First-principles data

## BiAsS3 [Pnma]
PET-OMat-S (machine-learned potential) results
compression modulus: 18 GPa

## LiScI4 [C2/m]
DFT (LDA) results
compression modulus: 21 GPa

## MgMo2Ni2Rh [I4mm]
MACE-MPA-0 (machine-learned potential) results
compression modulus: 149 GPa

## Rb3KZn2SnPb [Pm]
PET-OMat-S (machine-learned potential) results
compression modulus: 12 GPa

## YNiAl5 [P4/mmm]
DFT-PBEsol results
compression modulus: 97 GPa

## V5Ir4Pt [P4/mmm]
SevenNet-l3i5 (machine-learned potential) results
compression modulus: 266 GPa

## Ti6AuGa5 [Immm]
DFT-PBEsol results
compression modulus: 136 GPa

## ordered Hf0.5Zr0.5TiAs [Cmcm]
DFT (r2SCAN) results
compression modulus: 148 GPa

## IrCu [C2/m]
DFT-PBEsol results
compression modulus: 256 GPa

## Ba2CuAgAs2 [Amm2]
PET-MAD-S 1.6 (machine-learned potential) results
compression modulus: 40 GPa

## FePt3Cu2 [Cmmm]
EAM (force field) results
compression modulus: 200 GPa

## ordered RbCl0.2I0.8 [Immm]
PET-OMat-S (machine-learned potential) results
compression modulus: 10 GPa

## ordered Mg0.5Zn0.5Pd [P4/mmm]
PET-OMAD-S (machine-learned potential) results
compression modulus: 119 GPa

## Pd2NiTe6 [P-31m]
DFT-PBEsol results
compression modulus: 65 GPa

## ScRu3Sn2 [P-3m1]
DFT-PBEsol results
compression modulus: 193 GPa

## Cr12GaSn2 [I4/m]
MACE-MPA-0 (machine-learned potential) results
compression modulus: 166 GPa